Computed values

Compound; Symmetry; Case; Functional; Remark; Result
orthorhombic antiperovskite Ba₃GeO; -; (100) face, 15.1 Å thick film; r2SCAN; -; ionization potential 1.7 eV
hexagonal YNi₂In; P6₃/mmc, No. 194; -; rMS-RPBEl; -; density of states within about 0.2 eV of the Fermi level 0.693 states/eV per atom
tetragonal CdZn₂SSe₂; I-4m2, No. 119; (100) face, 10.0 Å thick film; HSE06; -; surface energy 0.4 J/m2
monoclinic Mg₄TiSiO₈; C2/m, No. 12; bismuth on the silicon site (Bi_Si), sublattice concentration 1/4; r2SCAN+D3(BJ)-ATM; -; "net spin moment of the cell 1 μB; largest spin moment on one atom 0.205 μB"
Be2Cd2Zn3S7; Cm; Cu substituting for Cd (site 2 of 2), 1 in 6; vdW-DF2; doubtful: the moment doesn't fit the electron count, so bands are partly filled on this k-mesh; "net spin moment of the cell 0.891 μB; largest spin moment on one atom 0.294 μB"
orthorhombic Pb₃S₂Se; Immm, No. 71; (100) face, 4.2 Å thick film; HSEsol+SOC; -; computed smallest direct gap 2.086 eV
SrCaBi6; P4/mmm; La substituting for Sr, 1 in 4; r2SCAN+rVV10; doubtful; density of states within about 0.4 eV of the Fermi level 0.535 states/eV per atom
tetragonal Sr₂IrCu₃Ga₄; P-4m2, No. 115; neutral copper on the gallium site (Cu_Ga) (site 3 of 3), relative to the pure elements, supercell of 30 atoms; r2SCAN; -; formation energy 1.3 eV
rhombohedral Ti₄Ru; R-3m, No. 166; (10-10) face, 8.9 Å thick film; PBEsol; -; work function 3.6 eV
In6PAs4Sb; P3m1; neutral In vacancy (site 2 of 6), 36-atom cell; r2SCAN; doubtful: the moment doesn't fit the electron count, so bands are partly filled on this k-mesh; computed gap between filled and empty levels 0.000 eV
Ti2MoSb; P4/mmm; (110) surface, 7.2 Å film; r2SCAN; -; computed band gap 0.0 eV
monoclinic MgZn₃SSe₃; Cm, No. 8; neutral magnesium on the zinc site (Mg_Zn) (site 1 of 3), relative to the pure elements, supercell of 32 atoms; r2SCAN+SOC; doubtful: it includes the strain energy of another functional's geometry; formation energy -1.2 eV